Simulation summary

PtPbSe (#198) | r2SCAN | density: 12.01 g/cc | formation energy ΔE$_{cp}$ relative to the most competing phases: 19 meV/atom | cohesive energy of the solid: 4.14 eV/atom | total density of states (TDOS) at E$_F$: 0.07 per eV per atom
MnMgGe$_2$O$_6$ (#164) | r2SCAN+U (remark: the magnetic order is undecided) | magnetic moment per atom: 0.00 μ_B/atom
InCu$_5$Te$_4$ (#1) | r2SCAN+rVV10 | formation energy ΔE$_{cp}$ relative to the most competing phases: 30 meV/atom | total density of states (TDOS) at E$_F$: 0.09 per eV per atom
Fe$_4$Ge$_3$ (#164) | r2SCAN (remark: the magnetic order is undecided) | largest atom-resolved magnetic moment: 2.45 μ_B | magnetization: 0.00 T | modulus of the electron spin polarization P(E$_F$): 0.00 % | energy advantage of parallel spin alignment over the best alternative arrangement: -13 meV per magnetic atom
Mo$_2$OBr$_2$ (#12) | r2SCAN+U+rVV10 | compression modulus: 33 GPa
Fe$_5$Nb$_4$Sb$_4$ (#215), double counting: fixed, bands: r2scan, kelvin: 600 | r2SCAN+DMFT at 600 K with a fixed double counting | magnetic-ion PDOS normalized to the total DOS at the poorer DMFT gap edge (0 when the gap is absent or determined by a wide band): 4 %
Zr$_3$N (#182) | the RPA on formation and cohesion (on r2SCAN's orbitals) | RPA atomization energy per atom: 6.62 eV/atom
WNbSrTe$_5$ (#11) | r2SCAN | cell volume per atom: 30.8 Å³/atom
TiTaFe4SnGe (P4/mmm) | r2SCAN | largest atom-resolved magnetic moment: 1.85 μ_B | magnetization: 0.00 T | modulus of the electron spin polarization P(E$_F$): 0.00 % | energy advantage of parallel spin alignment over the best alternative arrangement: -110 meV per magnetic atom
delafossite copper scandium oxide (#166) | r2SCAN+U+rVV10 | formation energy from the elements: -2.67 eV/atom
Ca$_2$NaSe (#166) | r2SCAN | largest atom-resolved magnetic moment: 0.05 μ_B | magnetization: 0.01 T | modulus of the electron spin polarization P(E$_F$): 3 %
Al$_6$Pd$_2$Mn (#139), double counting: fixed, bands: pbesol, kelvin: 600 | PBEsol+DMFT at 600 K with a fixed double counting | magnetic-ion PDOS normalized to the total DOS at the poorer DMFT gap edge (0 when the gap is absent or determined by a wide band): 0.00 %